Computed values

Formula & Symmetry & System & Functional & Remark & Result \\
\hline
fluorite PtAl2(110) roughened by a half-monolayer strip of its own atoms between two straight steps & - & steps about 11.8 Å apart, 99 Å² surface cell & r2SCAN & not checked against measurements & k∥-conserving fraction of electron reflection 0.42; share of reflected electrons that change band 0.37 \\
non-crystalline SiO$_2$ with 4.1 surface OH per nm² & - & reaction O-H* + O-SiH2I* → (O)2SiH2* + HI (later ligand exchange; following O-H* + SiH2I2 → O-SiH2I* + HI; the grafted Si is bonded to one O of the surface), 1.45 nm² cell & transition-state theory on RPBE//r2SCAN+rVV10 & r2SCAN+rVV10 missed its lab check on barriers; one patch of a glass that a learned potential made & log10 of k in 1/s for the activated step at a temperature of 100 °C -0.7; log10 of k in 1/s for the activated step at a temperature of 200 °C 1.8; log10 of k in 1/s for the activated step at a temperature of 300 °C 3.3; log10 of k in 1/s for the activated step at a temperature of 400 °C 4.4 \\
amorphous In-Ga-Zn oxide (In:Ga:Zn = 1:1:4) & - & Zn atom (bonded to 3 O; to 4 O without the defect; 1.48 Å from the defect) at an O vacancy (charge 0; the missing O was bonded to 4 Zn; nearest metals Zn at 1.5 Å, Zn at 1.8 Å, Zn at 1.9 Å, Zn at 3.2 Å and Zn at 3.3 Å) & LAK on r2SCAN geometries & such values missed their lab check; a learned potential made the glass & QCC C_Q for Zn-67 12.0 MHz \\
gas-phase reaction Sc(NHMe)3 → Sc(NHMe)2 + NHMe & - & - & PBE0-D3(BJ) & not checked against measurements & bond dissociation enthalpy, ΔH_298 373.0 kJ mol⁻¹; reaction entropy change at 298 K, 1 bar 168 J/(mol K) \\
Mo thermal ALD on Mo(110) with Mo(CH$_2$CHCH$_2$)$_4$ as the precursor and CH$_3$CH$_2$OH as the co-reactant & - & doses: 10 Pa for 2 s then 100 Pa for 10 s, with 5 s purges & a mean-field microkinetic model on rev-vdW-DF2 (worse than guessing on published processes) & this model missed its lab check; the precursor already loosens a ligand as it lands; the model has no sink for the precursor's carbon, so any that stays limits growth; no growth of Mo, with solid C favoured; that may be false, as this functional puts deposition too far uphill; not yet steady & net growth per cycle of molybdenum at a deposition temperature of 100 °C 0.00 atoms/nm² \\
dissociation of Rh(acac)3* into Rh(acac)2* and acac* on Rh(111) with 5.1 preadsorbed O atoms per nm² & - & 1.57 nm² cell, acac: acetylacetonate & harmonic transition-state theory on rev-vdW-DF2 & this method missed its lab check on clean surfaces' barriers; any barrier to entering the layer is left out; DFT didn't follow the whole path; may be too fast, as any rise to the separated fragments isn't counted & log₁₀ of the reaction probability per gas-surface collision at 300 °C, without blocking by the layer -4.8 \\
diamond cubic silicon & Fd$\bar{3}$m & complex of an interstitial carbon atom and an arsenic substitutional, charge -1, atom: C with 2 Si at 1.81 to 1.82 Å and 1 As at 1.88 Å, part of the defect & r2SCAN ΔSCF & such values missed their lab check; one k-point can split like atoms by about 0.3 eV & C 1s core-level shift with respect to C_Si in the 0 charge state -2.57 eV; initial-state contribution to the C 1s core-level shift relative to substitutional C on the Si site in charge state 0 -2.38 eV; core-hole screening contribution to the C 1s binding-energy shift with respect to substitutional C_Si with charge 0 -0.19 eV \\
gaseous GaC9H19N2, the monomer of Ga2(C7H13N2)2(Me)4 (C7H13N2 has SMILES CC(C)[N-]C1=NCCC1) & - & from the crystal with space group P21/c, 2 formula units per primitive cell, hypothetical packing copied from the Al analogue & rev-vdW-DF2 & - & total dipole moment 2.61 D; lowest vibrational frequency in the harmonic approximation 26 cm⁻¹ \\
bare NiSi(010), in the setting Pnma, whose b is the shortest axis & - & Si atom (in Br3Si; bonded to 3 Br, and to Si of the surface) of reacted SiBr4 (split into Br3Si (on Ni and Si) and Br (on Si)), coverage 0.89 per nm² & PBEsol ΔSCF on r2SCAN+rVV10 geometries & its lab check passed, but had no case like this; the thin slab distorts; the surface is metastable, as it has a lower form; other products may be lower & BE(Si 2p3/2) relative to the Fermi edge with single-line experimental calibration 101.66 eV; Si 2p3/2 relative binding energy (substrate line set to zero) 1.90 eV \\
rs-Al$_{0.75}$Sc$_{0.25}$N doped with 18.8 cat.% Be and compensated by V_N on 6.25% of the N sites & - & stress-free, one quasi-random Al27Sc12Be9N45 cell & r2SCAN & the same calculation in r2SCAN+rVV10 missed its lab check & relative energy (wurtzite phase = 0) 150.7 meV per formula unit \\
sphalerite-type cadmium telluride & - & complex of an interstitial hydrogen atom and an interstitial hydrogen atom, in its lowest form at each charge & DD-r2SCAN & not checked against measurements & lowest eigenvalue of the elastic dipole tensor in charge state 0 (positive for lattice expansion) 1.2 eV; second-largest principal component of the elastic dipole tensor for charge state 0 (positive if the defect expands the lattice) 1.6 eV; largest principal value of the elastic dipole tensor in charge state 0 (positive for lattice expansion) 1.6 eV \\
wurtzite AlN & P63mc & vacancy of Al next to interstitial H, charge +1, spin 3/2, about Cs symmetry, nucleus: Al with 4 N at 1.87 to 1.90 Å, 1.9 Å from the atom with the most spin, mean of 2 alike & DD-PBE0 on HSE06 geometries & a state with opposed spins is lower; the ground state is unsure; the isotropic part lacks core polarization & isotropic hyperfine parameter a for ²⁷Al -8.55 MHz; axial hyperfine coupling constant b of ²⁷Al with A∥ = a + 2b 0.44 MHz \\
CCCCC* → CCC* + C2* on Ru(10$\bar{1}$5) & - & - & rev-vdW-DF2 & - & C–C distance at the transition state (breaking bond) 1.88 Å; magnitude of the imaginary vibrational wavenumber at the saddle point, slab kept rigid 347 cm⁻¹; q$_{ads}$(TS), net Bader charge -1.83 e; ΔE$_{ZPE}$‡ for the forward reaction -0.04 eV \\
monoclinic HfO2 & P21/c & C on O's site next to a vacancy of O, charge +1, spin 1/2, on the O site with 4 Hf at a mean 2.20 Å and the O site with 3 Hf at a mean 2.08 Å, about C1 symmetry, nucleus: O with 3 Hf at 2.01 to 2.17 Å, 3.03 Å from the atom with the most spin & HSE06 & this charge is never the stable one & oxygen-17 hyperfine interaction tensor eigenvalue closest to zero -0.69 MHz; intermediate-magnitude principal value of the ¹⁷O hyperfine tensor -0.82 MHz; largest-magnitude principal value of the ¹⁷O hyperfine tensor -11.5 MHz; core-polarisation term of the isotropic ¹⁷O HFCC 2.90 MHz \\
ZrO$_2$($\bar{1}$11) (monoclinic, clean surface) & - & surface Zr atom (bonded to 6 O; 1.4 Å below the surface's top heavy atom; one of 9 alike) & HSE06 ΔSCF on r2SCAN+rVV10 geometries & its lab check passed, but had no case like this; less sure for a transition metal in a compound & Zr 3d5/2 relative binding energy (substrate line set to zero) 0.04 eV \\
reactant complex of the gas-phase ligand exchange Si(CH3)3(N(CH3)2) + Al(CH3)3 → Si(CH3)4 + Al(N(CH3)2)(CH3)2 & - & singlet & ωB97X-D3(BJ) & - & r(Al–N) for the bond made in the reaction 2.08 Å; aluminum-nitrogen bond order from Mayer analysis for the bond that the reaction forms 0.42 \\